N12 predicts that SnGaAlMgAs4 in I-4, no. 82 (external pressure of 2 GPa) has a calculated smallest direct gap of 0.971 eV.
HSE06 predicts that B2AsN in P-4m2, no. 115 (under biaxial strain of +1.5% in the (001) plane) has a volume of 10 Å³ per atom.
WC gives A15 Nb3Ge in Pm-3n a near-Fermi-level density of states (DOS, window half-width ≈ 0.2 eV) of 1.415 states/eV per atom.
HISS gives TaVNi6 in Cmmm a near-Fermi-level density of states (DOS, window half-width ≈ 0.2 eV) of 0.295 states/eV per atom.
MACE-MPA-0 (machine-learned potential) predicts that ordered Si0.25Ge0.75 in R3m, no. 160 (under biaxial strain of -3% in the (0001) plane) (remark: without LO-TO splitting) has a highest-frequency Γ mode without LO–TO splitting of 363 cm^-1.
r2SCAN gives Nb3TiTa2 in R-3m, no. 166 (in the unit cell of Ta2Nb3V) a wavenumber of the lowest-lying optical phonon at the Brillouin zone centre (negative if imaginary) of 103.9 cm^-1.
r2SCAN gives LiFe2SiP in I4mm a calculated energy gap of 0.0 eV.
HSE06+D3(BJ) gives Ga2SeS in P3m1 (+0.5% uniaxial strain along [1-100]) a volume of 22 Å³ per atom.
r2SCAN gives ordered Sn0.5Ge0.5N in P6_3/mmc, no. 194 a wavenumber of the lowest-lying optical phonon at the Brillouin zone centre (negative if imaginary) of -72.02 cm^-1.
PBEsol gives YInN2 in I41/amd a formation energy from the elements of -0.9 eV/atom.
r2SCAN-L gives AlCuAg in P-6m2, no. 187 a volume of 15 Å³ per atom.
rev-vdW-DF2 predicts that L21 SnRu2Zr (under biaxial strain of -0.5% in the (001) plane) has a volume of 17 Å³ per atom.
PBEsol gives LiAgPb2Cl6 in R3 a calculated energy gap of 3.2 eV.
HSE06 gives HgSr2As2 in Cmc2_1, no. 36 a calculated energy gap of 0.7 eV.
r2SCAN+D3(BJ) predicts that MgCaAsCl in R-3m, no. 166 has a wavenumber of the lowest-lying optical phonon at the Brillouin zone centre (negative if imaginary) of 74.14 cm^-1.
SevenNet-l3i5 (machine-learned potential) predicts that InTaF6 in Fm-3m, no. 225 (remark: without LO-TO splitting) has a highest-frequency Γ mode without LO–TO splitting of 647 cm^-1.